Computed values

r²SCAN gives Pd4Cu3 (No. 166) a mean ε2 over 800–2500 nm (interband only, no Drude term) of 47.

r²SCAN predicts that Au5GaBi (P4/mmm) has a real relative permittivity (n² − k²) at 633 nm of -17 and an imaginary relative permittivity (2nk) at 633 nm of 18.

r²SCAN gives K4Ge9O20 (No. 88) a ΔE_hull of 0.0 meV per atom, a cohesive energy (E_coh) of 4.81 eV/atom and a theoretical density of 4.00 g cm⁻³.

r²SCAN predicts that Hf3CuZn12 (No. 123) has a bare intraband plasma frequency ħω_p of 4.69 eV, a minimum unscreened plasma energy over polarizations of 3.05 eV, a first (lowest) plasmon energy of 14.27 eV, a plasmonic quality factor −ε1/ε2 at 633 nm of 0.45, a fraction of incident sunlight absorbed by an opaque specimen of 37 % and a T_vis of a 10 nm film of 27 %.

r²SCAN predicts that Ba2Pd6GeB (No. 166) has a n(Ba 5p) per atom summed over filled states of 6.0, a barycentre of the filled part of the Ba 5p band referenced to the Fermi energy of -13.44 eV, a n(Pd 4d) per atom summed over filled states of 9.4, a barycentre of the filled part of the Pd 4d band referenced to the Fermi energy of -3.08 eV, a n(Ge 4s) per atom summed over filled states of 1.5 and a barycentre of the filled part of the Ge 4s band referenced to the Fermi energy of -9.05 eV.

r²SCAN gives Nb3Sb (Pm-3n) a g(EF) of 0.33 per eV per atom.

r²SCAN gives LaAuZn11 (C2/m) a Fermi-level DOS projected onto La 5d orbitals (per eV per La atom) of 0.73, a Fermi-level DOS projected onto La 4f orbitals (per eV per La atom) of 0.084, a Fermi-level DOS projected onto Au 5d orbitals (per eV per Au atom) of 0.059 and a Fermi-level DOS projected onto Zn 3d orbitals (per eV per Zn atom) of 0.006.

r²SCAN predicts that Y2Ni12P7 (No. 174) has a mean Bader basin volume V_Bader of Y of 13.4 Å^3, a mean Bader basin volume V_Bader of Ni of 10.6 Å^3 and a mean Bader basin volume V_Bader of P of 14.6 Å^3.